Calculated properties

crystal, space group, case, functional, remark, result
"the aqueous cleavage of the Si-Si bond of Si(OH)F-Si on an edge of a ten-atom cage cut from silicon and capped with H, as on a (100) face (a cluster model of silicon) by acid hydrolysis with H3O⁺", -, "3 further explicit waters, etchant at 1 mol/L, associative path", ωB97M-V/SMD//B3LYP-D4, "this method missed its lab check; probably too high, as the hydronium must stay beside the bond", "Gibbs energy of the reactant complex relative to the separated reactants (25 °C) 31.7 kJ/mol; Gibbs energy of the first transition state relative to the separated reactants (Si-O forms, 25 °C) 66.4 kJ/mol; Gibbs energy of the first intermediate relative to the separated reactants (adduct, 25 °C) 60.2 kJ/mol; Gibbs energy of the second intermediate relative to the separated reactants (adduct, 25 °C) 98.4 kJ/mol; Gibbs energy of the third transition state relative to the separated reactants (Si-Si breaks, 25 °C) 119.1 kJ/mol; Gibbs energy of the third intermediate relative to the separated reactants (with the bond broken and a new group on the center, 25 °C) 113.7 kJ/mol"
"(Mg, Si)-codoped w-Al0.67Sc0.33N with Mg on 8.33% and Si on 8.33% of cation sites", -, "zero stress, one Al24Sc16Si4Mg4N48 SQS supercell, coherent switching path through the planar layered-hexagonal structure", DFT (LDA), not checked against measurements, "switching barrier 53.9 meV per formula unit; energy of the reversed state relative to the start, with the dopants left in place 5.0 meV per formula unit; spontaneous polarization (half the charge switched along c) 107.8 μC/cm²"
second transition state in the aqueous oxidation of the Si-Si bond of SiH(OH)2-SiH3 (a cluster model of silicon) by H2O2 with HCl, -, "3 further explicit waters, etchant at 1 mol/L, its parts already together, multistep oxidation; at this point: Si-O forms, Si-Si breaks, O-O breaks and H transfer", B3LYP-D4/C-PCM, -, Si-Si distance (bond to the leaving group) 2.470 Å; magnitude of the imaginary frequency 468 cm-1
hexagonal La2O3, -, "nitrogen substitutional on oxygen complexed with a zirconium substitutional on lanthanum, energetically preferred configuration in each charge state", DD-r2SCAN, its two charges lie on unlike sites or axes; not checked against measurements, transition level above valence band (0/-2) 5.46 eV; pressure coefficient of the transition level's height above the valence band (0/-2) 16 meV/GPa; pressure coefficient of the transition level's depth below the conduction band (0/-2) -13 meV/GPa
"In-Ga-Zn oxide (amorphous, 2:3:1 metal atomic ratio)", -, "O atom (bonded to 3 In and 1 Ga; to 2 In and 1 Ga without the defect; 3.52 Å from the defect) at an O vacancy (charge +2; the missing O was bonded to 1 In and 2 Ga; nearest metals Ga at 2.0 Å, In at 2.0 Å, Ga at 3.0 Å, Ga at 3.1 Å and Ga at 3.5 Å)", DFT-r2SCAN, such values missed their lab check; a learned potential made the glass, quadrupole coupling C_Q of ¹⁷O 3.11 MHz; field-gradient asymmetry η 0.69
bare AlN(10-10), -, "C atom (bonded to 2 F and C) of intact adsorbed hexafluorobutadiene, coverage 1.08 per nm²", r2SCAN ΔSCF on r2SCAN+rVV10 geometries, "its lab check passed, but had no case like this; at best metastable, as a reacted form is lower; less sure, as electrons probably drifted into a level that the hole pulls down", "core-level C 1s binding energy (from the vacuum level of the adsorbate-free surface, calibrated to one measured line) 294.71 eV"
intermetallic Al3Ti, "I4/mmm, #139", "freestanding 2.28-nm-thick (112)-oriented thin film, D0₂₂ structure, 10 atomic layers, 300 K, current along [1-10]", PBEsol on rescaled r2SCAN geometries, not checked against measurements; functionals differ widely on its moments, ballistic conductance per width (Fermi level shifted by -0.2 eV) 9.98 G₀/nm; ballistic conductance per width (Fermi level shifted by -0.1 eV) 9.74 G₀/nm; ballistic conductance per width (Fermi level shifted by +0.1 eV) 8.37 G₀/nm; ballistic conductance per width (Fermi level shifted by +0.2 eV) 8.52 G₀/nm
p(2×2) buckled-dimer reconstruction of clean Si(100), -, "band of the C-H stretch of CH3 bonded to N (the lower in wavenumber of 2 such; one mode per cell) at the reacting site after the step HfCp(NMe2)3 → Hf(C5H5)(NMe2)2* + NMe2*, simulation cell of 1.2 nm²", DFT-PBEsol, the product may have lower forms, mean length of the stretching bonds 1.115 Å
fluorite CaF2, -, "aluminum substitutional on calcium complexed with a vacancy on the calcium sublattice, lowest-energy state along the hop path", DFT-HSE06, a rival form or path lies close; not checked against measurements, "relaxation volume (charge -1, Fermi level at the valence band top) 11.1 Å³; relaxation volume (charge -1, Fermi level at the conduction band bottom) -1.1 Å³"
polar orthorhombic (Pca21) Hf0.5Zr0.5O2 with Sr on 3.12% of the cation sites and compensating vacancies on 1.56% of the O sites, -, "(001) film at +1% biaxial strain, one quasi-random Zr16Hf15SrO63 cell", r2SCAN+rVV10, not checked against measurements, calculated band gap (counting any defect levels) 3.99 eV
"In-Ga-Zn oxide (amorphous, 5:1:3 metal atomic ratio)", -, "O atom (bonded to 1 In, 1 Ga and 1 Zn; 2.74 Å from the defect) at an O vacancy holding one H (charge -1; as H on metal; the missing O was bonded to 1 In, 1 Ga and 1 Zn; nearest metals Zn at 1.5 Å, In at 2.1 Å, Ga at 2.5 Å, Zn at 3.3 Å and Zn at 3.4 Å)", DFT-r2SCAN, "such values missed their lab check; a learned potential made the glass; it may ionize in a larger cell; metals trap two of the electrons, and in HSE06 such forms are almost never as stable as charge +1", quadrupole coupling C_Q of ¹⁷O 4.53 MHz; field-gradient asymmetry η 0.76
the reaction SiH3Br* → SiH3* + Br* on Si-terminated ZrSi2(021) (axes c < a < b), -, -, rev-vdW-DF2, this method missed its lab check, activation barrier from the adsorbed reactant 0.12 eV; energy of the transition state relative to the gas-phase reactant -0.41 eV
reaction Ir(EtCp)(cod)* + O* → Ir(cyclo[CCH2CH2CHCHCH2CH2CH])(EtCp)* + OH* on Ir(100), -, "cod: 1,5-cyclooctadiene", optB88-vdW//rev-vdW-DF2, the same calculation in rev-vdW-DF2 missed its lab check; a lower minimum lies just before the saddle, activation barrier from the separately adsorbed reactants 1.82 eV
a-In-Zn-O (cation ratio In:Zn = 1:5), -, "O atom (neighbours Zn at 1.90 Å (which has 4 O), Zn at 1.92 Å (4 O), Zn at 2.00 Å (3 O), Zn at 2.00 Å (4 O); 2.61 Å from the defect) at an O vacancy (charge 0; the missing O was bonded to 4 Zn; nearest metals Zn at 1.6 Å, Zn at 1.7 Å, Zn at 1.8 Å, Zn at 2.5 Å and In at 3.0 Å)", r2SCAN with a full core hole, such values missed their lab check; a learned potential made the glass; it may ionize in a larger cell, shift of the onset of the O K-edge absorption (relative to the same atom without the defect) 0.01 eV; shift of the centroid of the O K-edge absorption (relative to the same atom without the defect) -0.17 eV
SiHCl3* → SiHCl2* + Cl* on Co/Si-terminated CoSi(100) with 3.4 preadsorbed CH2CHCH2 per nm², -, A = 1.17 nm², harmonic transition-state theory on r2SCAN+rVV10//rev-vdW-DF2, "the same calculation in rev-vdW-DF2 missed its lab check on clean surfaces' barriers; the barrier may be too high, as the path starts above the reactants' lowest state; the layer rearranges into a higher form than its reference, and a lower one may exist; the barrier may be too low, as DFT didn't follow the whole path; the slab's lower magnetic state isn't used", "log10 of the reaction probability per collision from the gas (300 °C, if the layer doesn't block it) -1.9"
hydroxylated α-cristobalite SiO2(101) with 4.9 single silanols per nm², -, "reaction O-La(iPrCp)2* + O3 → O-La(iPrCp)(iPrCpO3)* (oxidant's insertion; following O-H* + La(iPrCp)3 → O-La(iPrCp)2* + iPrCpH; the grafted La is bonded to two O and two OH of the surface), surface supercell of 1.63 nm²", transition-state theory on r2SCAN+rVV10, not checked against measurements; a barrierless path may exist; a higher saddle may lie on the way; an electron probably moves on adsorption; one determinant describes ozone poorly; the reference surface relaxed to a lower form; the surface has already gained unpaired spins, "log10 of the rate constant of crossing the barrier in s⁻¹ (from the adsorbed state, 100 °C) -0.1; log10 of the rate constant of crossing the barrier in s⁻¹ (from the adsorbed state, 200 °C) 2.4; log10 of the rate constant of crossing the barrier in s⁻¹ (from the adsorbed state, 300 °C) 4.1; log10 of the rate constant of crossing the barrier in s⁻¹ (from the adsorbed state, 400 °C) 5.3"
restructured clean β-Si3N4(0001) after a surface hydrogen uptake of 4.0 atoms nm⁻², -, cell area 1.50 nm², r2SCAN+rVV10, -, highest occupied level of the slab's upper half (relative to vacuum) -5.49 eV; lowest unoccupied level of the slab's upper half (relative to vacuum) -1.67 eV
perovskite-type BaZrO3 co-doped on the Zr sublattice with 1 In and 1 Nb per 8 formula units, -, "zero-stress geometry in P-1, lowest-energy atomic arrangement found, axes chosen so that a_pc ≤ b_pc ≤ c_pc", PBEsol on r2SCAN+rVV10 geometries, not checked against measurements; its symmetry isn't settled, mean Born effective charge of O along a -2.90 e; mean Born effective charge of O along b -2.91 e; mean Born effective charge of O along c -2.90 e
monoclinic HfO2(001) sandwiched between Ti3AlC(001) electrodes, -, C atom (bonded to 6 Ti at 2.02 to 2.10 Å; 2.9 Å from the defect's centre; 2.0 Å into the electrode from the electrode's other outer plane) at interstitial H (4.1 Å into the electrode from the electrode's outer plane) in a stack, PBEsol ΔSCF on r2SCAN geometries, atoms' shifts narrowly missed their lab check; one small model of the interface; the stack's own moments are left out, "core-level C 1s binding energy (from the Fermi level, calibrated to one measured line) 282.40 eV; core-level C 1s binding-energy shift (relative to the mean line inside the electrode without the defect) 0.05 eV; initial-state part of the C 1s shift (relative to the mean line inside the electrode without the defect) 0.05 eV; final-state (screening) part of the C 1s shift (relative to the mean line inside the electrode without the defect) 0.00 eV"
pristine Ru(0001), -, "surface Ru atom (bonded to 9 Ru, and to N of the adsorbate; 0.1 Å above the adsorbate-free surface's top heavy atom; one of 3 alike) beside intact adsorbed Ta(NtBu)(NEt2)3, surface coverage 0.63 nm⁻²", RPBE ΔSCF on r2SCAN+rVV10 geometries, "its lab check passed, but had no case like this", "core-level Ru 3d5/2 binding energy (from the Fermi level, calibrated to one measured line) 279.81 eV; core-level Ru 3d5/2 binding-energy shift (relative to the substrate's own line) -0.19 eV"
"ZrCp(NMe2)3 adsorbed on fluorinated bixbyite Y2O3(111), with 3.1 bridging F per nm²", -, "adsorbed without dissociation, 0.52/nm²", r2SCAN+rVV10, -, shortest bond from adsorbate N to surface Y 2.56 Å; shortest bond from adsorbate Zr to surface O 2.17 Å; largest change in Zr-N bond length on adsorption 0.179 Å; largest change in Zr-C bond length on adsorption 0.131 Å; largest change in C-C bond length on adsorption -0.018 Å
"slab model of the orthorhombic Pca21 ZrO2 (101) surface (free-standing, 6 cation layers)", -, "polar c axis, 37 Å² surface cell with 3 H2O adsorbed per face and 1 H⁺ moved from the P+ face to the P− face", HSE06 on r2SCAN+rVV10 geometries, not checked against measurements; the bare film is only metastable; sensitive to the arrangement of H, "change in ionisation energy from the bare film (from the bulk band edge, mean of both faces) -0.96 eV"
elementary reaction AlH(CH3)2* → AlH(CH3)* + CH3* on the Al-terminated (001) surface of θ-phase CuAl2 with iodine preadsorbed at 6.8 atoms/nm², -, A = 1.46 nm², r2SCAN+rVV10//rev-vdW-DF2, this method puts whole depositions too far uphill; the surface itself rearranges; an adsorbed state may be short-lived, reaction energy (each species adsorbed separately) -0.16 eV
rutile O2Sn, -, "mercury substitutional on tin, total spin moment of 2 μB in the 0 charge state and 1 μB in the -1 charge state", DD-r2SCAN, such values missed their lab check, vertical emission energy if radiative (electron capture at charge 0) 1.09 eV; vertical photoionization energy (electron release from charge -1) 2.71 eV; vertical emission energy if radiative (hole capture at charge -1) 1.28 eV; vertical photoionization energy (hole release from charge 0) 2.90 eV